Compound, Symmetry, Method, Remark, Result
monoclinic BiO2(100)/hexagonal ZnO(11-20) heterostructure, -, r2SCAN+rVV10 with HSE06 band edges, -, valence offset (film less substrate) -0.638 eV; conduction offset (film less substrate) -0.850 eV
ZnSe/ZnMgSe (Zn fraction 0.25) (substrate: ZnSe(001)), -, HSE06+SOC, -, electron barrier from the first layer into the second 0.199 eV; hole barrier from the first layer into the second 0.604 eV; calculated first layer's gap 2.32 eV; calculated second layer's gap 3.13 eV
"cubic LaN(100) with a cubic SrO(100) overlayer, coincidence cell 2", -, r2SCAN+rVV10, -, work of separation 0.479 J/m²; shortest distance across 2.66 Å; interface dipole -0.740 eV
cubic RbF(100) with a cubic ScPt3(100) overlayer, -, r2SCAN+rVV10, this method failed a lab check: work of separation, work of separation 0.917 J/m²
AlGeTe3, P-31m, DFT-r2SCAN, -, density 5.11 g/cm³; energy above competing phases 5 meV/atom; cohesive energy 3.16 eV/atom
orthorhombic GdScO3(001) with a cubic La2O3(110) overlayer, -, r2SCAN+rVV10, -, work of separation 1.79 J/m²; shortest distance across 2.12 Å; interface dipole -1.59 eV
orthorhombic LaFeO3(110)/TiO2(101) (P42/mnm) heterostructure, -, r2SCAN+rVV10 with HSE06 band edges, -, valence offset (film less substrate) 0.211 eV; conduction offset (film less substrate) 0.494 eV
tetragonal NbO2(101) with a hexagonal CdS(11-20) overlayer, -, r2SCAN+rVV10, -, work of separation 0.747 J/m²; shortest distance across 2.25 Å; interface dipole 0.501 eV
P-4m2 AlGaAs2(112) [zincblende (110)] on F-43m ErAuSn(110), -, r2SCAN+rVV10 with HSE06 band edges, 4f levels left out, valence offset (film less substrate) -1.08 eV; conduction offset (film less substrate) 0.640 eV
Pb3Tc on amorphous HfO2, -, r2SCAN with HSE06 band edges, a learned potential made the glass; doubtful, hole barrier 3.78 eV
tetragonal CuGaSe2(110) with an orthorhombic NdGaO3(001) overlayer, -, r2SCAN+rVV10, -, work of separation 1.29 J/m²; shortest distance across 1.90 Å; interface dipole -1.07 eV
ZnCdSe (Zn fraction 0.6875)/Hg0.3125Zn0.5625Mg0.125S0.3125Se0.6875 (substrate: Zn0.875Cd0.125Se(001)), -, HSE06+SOC, -, electron barrier from the first layer into the second -0.382 eV; hole barrier from the first layer into the second 0.0382 eV; calculated first layer's gap 1.90 eV; calculated second layer's gap 1.56 eV